Calculated properties

Within r2SCAN+rVV10, tetrakis(dimethylamido)titanium adsorbed on Cu2O(100) with 5.6 bridging OH per nm² (a model of copper's native oxide) (1.43 nm² cell) is found to have a shortest distance from the molecule's N to the surface's H of 1.77 Å and a net Bader charge of the adsorbed molecule of 0.02 e. Within ωB97X-D3(BJ), gaseous RuOF (name: fluorooxoruthenium) (remark: a ground state's spin is unsure) is found to have a Hirshfeld charge on the Ru atom of 0.53 e, a Hirshfeld charge on the O atom of -0.24 e, a Hirshfeld charge on the F atom of -0.29 e, a Hirshfeld spin population on the Ru atom of 0.86, a Hirshfeld spin population on the O atom of 0.13 and a Hirshfeld spin population on the F atom of 0.01. the gas-phase reaction CH2CCHC(CH2)OH → CH2CCHCCH + H2O was studied in r2SCAN+rVV10//PBE0-D3(BJ) (remark: the same calculation in ωB97M-V missed its lab check on main-group barriers), where its activation enthalpy at 298 K (one step) equals 274.3 kJ/mol. Within optB88-vdW//r2SCAN+rVV10, the reaction O-[C4H12NSi]* + Hf(NMe2)4 → O-Hf(NMe2)3* + [C4H12NSi]NMe2 (Hf(NMe2)4 = tetrakis(dimethylamido)hafnium) at a full inhibitor layer of bis(dimethylamino)dimethylsilane (bound by SiMe2(NMe2)2 + H* → SiC4H12N* + C2H7N; 1.8 per nm²), less one molecule per cell, on amorphous Al2O3 with 7.2 OH/nm² (lateral cell area: 1.11 nm²) (remark: not checked against measurements; one patch of a glass that a learned potential made; the slab has a lower form) is found to have a reaction energy (from the separated reactants to the adsorbed products) of -0.34 eV and a reaction energy (from the separated reactants to the separated products) of -0.09 eV. single Cs adatom on a free-standing pristine 1T-PtSe2 monolayer was studied in HSE06+rVV10 on r2SCAN+rVV10 geometries (remark: the same calculation in r2SCAN+rVV10 missed its lab check; may not be converged), where its energy relative to the free atom (at the transition state for passing through) equals 4.25 eV. Within rev-vdW-DF2, the bond scission of adsorbed CH2CHCH2 that gives CH2CCH2* and H* on molybdenum (321) (remark: not checked against measurements) is found to have a reaction energy (each species adsorbed separately) of -0.14 eV. The reaction HfCl4 → HfCl3* + Cl* at a full inhibitor layer of iodoethane (bound by EtI → C2H5* + I*; 1.7 per nm²) on amorphous HfO2 with 6.7 OH per nm² (1.19 nm² cell) was studied in HSE06-D3(BJ)//r2SCAN+rVV10 (remark: not checked against measurements; one patch of a glass that a learned potential made), where its transition-state energy (relative to the separated reactants) equals -0.93 eV, its activation barrier (from the adsorbed state) equals 0.98 eV, its shift of the transition-state energy by the inhibitor (inhibited less uninhibited surface, each at its best site) equals 1.44 eV and its reaction energy (from the separated reactants to the adsorbed products) equals -1.39 eV. Within r2SCAN, O vacancy in the vicinity of the a-In3GaZn2O8/a-HfO2 interface (1.4 Å into the amorphous HfO2 from interface 2, total charge +1, reaction: H in the O vacancy → the vacancy + H on a nearby anion) (remark: one path at one site in one model; only H's modes are counted; not checked against measurements) is found to have a zero-point correction to the forward barrier (with hydrogen) of -0.070 eV, a zero-point correction to the forward barrier (with deuterium) of -0.050 eV, a zero-point correction to the reverse barrier (with hydrogen) of -0.179 eV, a zero-point correction to the reverse barrier (with deuterium) of -0.127 eV, a zero-point correction to the reaction energy (with hydrogen) of 0.109 eV and a zero-point correction to the reaction energy (with deuterium) of 0.077 eV. Within r2SCAN ΔSCF on r2SCAN+rVV10 geometries, a Cl atom (bonded to W; one of 6 alike) of gaseous tungsten hexachloride (WCl6) (isolated, in vacuum) (remark: its lab check passed, but lacked some of these elements) is found to have a core-level Cl 2p3/2 binding energy (from the vacuum level, calibrated to one measured line) of 205.69 eV, a core-level Cl 2p3/2 binding-energy shift (relative to Cl bonded to H in gaseous HCl) of -1.70 eV, an initial-state part of the Cl 2p3/2 shift (relative to Cl bonded to H in gaseous HCl) of 0.46 eV and a final-state (screening) part of the Cl 2p3/2 shift (relative to Cl bonded to H in gaseous HCl) of -2.16 eV. Within HSE06 ΔSCF on r2SCAN+rVV10 geometries, a surface Zr atom (bonded to 6 O, and to 2 O of the adsorbate; 1.1 Å below the adsorbate-free surface's top heavy atom) beside reacted acetylacetone (enol) (split into C5H7O2 (on Zr) and H (on O)) on hydroxylated monoclinic ZrO2(-111) surface (4.5 bridging OH/nm²) (surface coverage 0.75 nm⁻²) (remark: its lab check passed, but had no case like this; other products may be lower; less sure for a transition metal in a compound) is found to have a core-level Zr 3d5/2 binding-energy shift (relative to the substrate's own line) of 0.50 eV. Within r2SCAN+rVV10, one Hf atom on free-standing monolayer 1T-PtS2 with two S vacancies, one in each face and as close as they can be (remark: this method missed its lab check; the empty opening is metastable; a lower state that displaces an atom of the sheet isn't counted; a site away from the opening is lower) is found to have a binding energy (at its deepest site, against the free atom, positive if bound) of 8.49 eV, an energy relative to bulk Hf (at its deepest site) of -1.80 eV and an energy relative to an adatom on the pristine sheet (at its deepest site) of -2.66 eV. The reaction [C4H12NSi]* + Ru(PhEt)(Et-chd) → [C4H12NSi]Ru(PhEt)* + Et-chd (Ru(PhEt)(Et-chd) = (1-ethyl-1,4-cyclohexadiene)(ethylbenzene)ruthenium) at a full inhibitor layer of bis(dimethylamino)dimethylsilane (bound by SiMe2(NMe2)2 + H* → SiC4H12N* + C2H7N; 2.1 per nm²) on amorphous SiO2 with 4.1 OH/nm² (lateral cell area: 1.45 nm²) was studied in HSE06-D3(BJ)//r2SCAN+rVV10 (remark: not checked against measurements; one patch of a glass that a learned potential made; the separated products may be too high; the slab has a lower form), where its reaction energy (from the separated reactants to the separated products) equals 2.04 eV. the gas-phase dissociation Ir(thd)(CO)2 → Ir(CO)2 + thd (thd: 2,2,6,6-tetramethyl-3,5-heptanedionato) was studied in PBE0-D3(BJ)//ωB97X-D3(BJ) (remark: not checked against measurements), where its bond dissociation energy at 0 K equals 4.64 eV. (cyclopentadienyl)tris(dimethylamido)hafnium adsorbed on a full inhibitor layer of 1,3-dimethylimidazol-2-ylidene (bound by IMe → C5H7N2* + ½ H2; 3.4 per nm²) on bare Cu(111) (1.48 nm² cell) was studied in transition-state theory on rev-vdW-DF2//r2SCAN+rVV10 (remark: not checked against measurements; with estimated vibrations), where its log10 of the rate constant of molecular desorption in s⁻¹ (150 °C) equals 12.1. Within r2SCAN, S on N's site at the intrinsic stacking fault on (111) in GaN (#216) (net charge +1 e) (remark: not checked against measurements) is found to have a segregation energy (on the site nearest the fault plane, negative if bound, from the side of the polar fault on which the guest's energy is lower) of 0.164 eV and a segregation energy (on the lowest site near the fault, negative if bound, from the side of the polar fault on which the guest's energy is lower) of -0.025 eV. Within r2SCAN+rVV10, polar orthorhombic (Pca21) ZrO2 with Ce on 9.38% of the cation sites (stress-free, one quasi-random Zr29Ce3O64 cell) is found to have a lattice constant a of 5.297 Å, a lattice constant b of 5.100 Å and a lattice constant c of 5.127 Å. initially bare AlN(10-10) after substitution of 6.5 N per nm², each by 3 F (lateral cell area of 0.93 nm²) was studied in r2SCAN+rVV10 (remark: a rebuilt layer, which a real surface needn't reach; from a provisional projection), where its mean F-Al ICOHP (added F bonded to 2 Al) equals -5.00 eV and its mean F-Al bond order ICOBI (added F bonded to 2 Al) equals 0.37. Within scalar-relativistic r2SCAN, the selenium–barium neutral-atom pair in isolation (zero of energy at infinitely separated atoms, lowest electronic state obtained) (remark: not checked against measurements) is found to have an interaction energy (2.2 Å apart) of -2.469 eV and an interaction energy (2.4 Å apart) of -4.051 eV. An O atom (bonded to Mo, and to Ga of the surface) of intact adsorbed MoO2Cl2 on clean a-InGaZnO4 slab (surface coverage 0.86 nm⁻²) was studied in HSE06 ΔSCF on r2SCAN+rVV10 geometries (remark: not checked against measurements; one small patch, and a learned potential made the glass; partly dissociated, with a bond stretched by over 18%; at best metastable, as a reacted form is lower; less sure, as electrons probably drifted into a level that the hole pulls down), where its core-level O 1s binding-energy shift (relative to O bonded to Mo in gaseous MoO2Cl2) equals -1.14 eV. Within DLPNO-CCSD(T)/CBS//B3LYP-D4 plus ωB97M-V/SMD solvation, Ge-H scission by H2O (aq., GeH(SiH3)(OH)-H cluster for SiGe) (extra explicit H2O: 3, medium: pure water, mechanism: direct with no adduct) (remark: this method missed its lab check; the change with temperature is unreliable; ωB97M-V's barriers for Ge and SiGe are far above those from measured etch rates) is found to have a log10 of the Eyring rate per bond in s⁻¹ (80 °C, in pure water) of -15.3 and a log10 of the Eyring rate per bond in s⁻¹ (160 °C, in pure water) of -11.6. Within r2SCAN+rVV10, the reaction O-H* + SiMe3(NMe2) → O-SiMe3* + HNMe2 (first ligand exchange) on hydroxylated rutile-phase SnO2(110) bearing 4.7 terminal and 4.7 bridging OH groups per nm² (1.29 nm² slab cell) (remark: sensitive to the slab's thickness; the saddle covers only a later part of the step) is found to have a H-N distance at the transition state (a bond that the reaction forms) of 1.03 Å, a Si-O distance at the transition state (a bond that the reaction forms) of 2.13 Å, a O-H distance at the transition state (a bond that the reaction breaks) of 3.26 Å, a Si-N distance at the transition state (a bond that the reaction breaks) of 2.00 Å and a lower bound on the transition state's imaginary frequency of 97 cm-1. Within ωB97M-V//ωB97X-D3(BJ), gas-phase dissociative attachment (e + Ga(NH2) → NH2 + Ga⁻) (remark: not checked against measurements; an atom's spin-orbit lowering may be too small) is found to have a thermochemical threshold energy at 0 K of 3.49 eV. A Ga atom (neighbours O at 1.83, 1.83 and 1.83 Å; nearest metal In at 3.06 Å; 2.01 Å from the defect) at an O vacancy (charge +1; the missing O was bonded to 1 In, 2 Ga and 1 Zn; nearest metals In at 2.0 Å, Ga at 2.0 Å, Zn at 2.5 Å, Ga at 2.5 Å and Ga at 3.5 Å) in amorphous oxide with a metal composition of In:Ga:Zn = 3:2:1 was studied in LAK on r2SCAN geometries (remark: a learned potential made the glass; this form is never the stable one in HSE06), where its net s spin on the atom (in its PAW sphere) equals 0.034 electrons, its net p spin on the atom (in its PAW sphere) equals 0.067 electrons and its net d spin on the atom (in its PAW sphere) equals 0.014 electrons. aqueous Si-O scission with HF as the etching species (Si(OSiH3)2F-OSiH3 cluster for SiO2) (3 added explicit waters, c(etchant) = 1 mol/L, along the associative path) was studied in LC-ωPBE-D3(BJ)/SMD//B3LYP-D4 (remark: this method missed its lab check; the change with temperature is unreliable), where its log10 of the Eyring rate per bond in s⁻¹ (80 °C, 1 mol/L of etchant) equals 4.2. Within LAK, O_i in an m-HfO2(010) stack with TiN(001) electrodes on both sides (in m-HfO2, 4.1 Å from the electrode surface plane at interface 1, areal density 9.4×10¹³ cm⁻²) (remark: one site in one model; includes another atom's leaving its site; includes a wider rearrangement of the stack; only one void was searched; not checked against measurements) is found to have a formation energy at the electrode's Fermi level (against O2 molecules) of -6.84 eV. Within LAK on r2SCAN geometries, an In atom (neighbours O at 2.06, 2.08, 2.11, 2.11 and 2.25 Å; nearest metal In at 3.20 Å; 5.09 Å from the defect) at an O vacancy (charge +1; the missing O was bonded to 3 In and 1 Ga; nearest metals Ga at 1.9 Å, In at 2.3 Å, In at 2.5 Å, In at 2.8 Å and In at 3.5 Å) in amorphous oxide with a metal composition of In:Ga:Zn = 10:1:1 (remark: not checked against measurements; a learned potential made the glass; the isotropic part lacks core polarization; this form is never the stable one in HSE06) is found to have an isotropic ¹¹⁵In hyperfine coupling of 110 MHz, a principal ¹¹⁵In hyperfine value (smallest in size) of 106 MHz, a principal ¹¹⁵In hyperfine value (middle in size) of 107 MHz and a principal ¹¹⁵In hyperfine value (largest in size) of 117 MHz. one Bi atom on suspended single-layer 1H-WS2 with a vacancy cluster of one W plus its six nearest-neighbour S atoms (as adsorbed) was studied in r2SCAN+rVV10 (remark: this method missed its lab check), where its distance from the sheet's mid-plane equals 0.00 Å. the reaction HCOCl(g) + e⁻ → CHCl⁻(g) + O(g) was studied in PBE0-D3(BJ)//ωB97X-D3(BJ) (remark: not checked against measurements), where its thermochemical threshold energy at 0 K equals 6.49 eV. initially bare diamond(100), with symmetric dimers (2×1), after adsorbing 2.0 F per nm² (1.01 nm² cell) was studied in r2SCAN+rVV10 (remark: r2SCAN+rVV10's magnetism here may be an artefact; this method missed its lab check on level shifts), where its highest occupied level of the slab (relative to vacuum) equals -6.25 eV and its lowest unoccupied level of the slab (relative to vacuum) equals -4.30 eV. the decomposition of adsorbed Ru(C6H6)(chd) to adsorbed Ru(C6H6) and adsorbed 1,3-cyclohexadiene on Ru(10-15) (chd: 1,3-cyclohexadiene) was studied in harmonic transition-state theory on optB88-vdW//rev-vdW-DF2 (remark: the same calculation in rev-vdW-DF2 missed its lab check on barriers; the barrier may be too low, as DFT didn't follow the whole path; DFT didn't follow the whole path), where its log10 of the forward rate constant in s⁻¹ (200 °C) equals 11.1, its log10 of the forward rate constant in s⁻¹ (300 °C) equals 11.4, its log10 of the forward rate constant in s⁻¹ (400 °C) equals 11.6, its log10 of the backward rate constant in s⁻¹ (300 °C, per site at unit coverages) equals -8.8 and its log10 of the reaction probability per collision from the gas (300 °C) equals 0.0. Within rev-vdW-DF2, the reaction (Cp)* + O* → cyclo[CCHCHCHCH]* + OH* on Ni(111) (remark: this method missed its lab check) is found to have an activation barrier from the separately adsorbed reactants of 1.54 eV. Within harmonic transition-state theory on r2SCAN+rVV10//rev-vdW-DF2, the reaction CHNH2* → NH2* + CH* on Al/Co-terminated CoAl(110) (remark: the same calculation in rev-vdW-DF2 missed its lab check on barriers; the slab's lower magnetic state isn't used) is found to have a log10 of the forward rate constant in s⁻¹ (200 °C) of 6.9, a log10 of the forward rate constant in s⁻¹ (300 °C) of 8.1, a log10 of the forward rate constant in s⁻¹ (400 °C) of 9.0 and a log10 of the backward rate constant in s⁻¹ (300 °C, per site at unit coverages) of 1.2.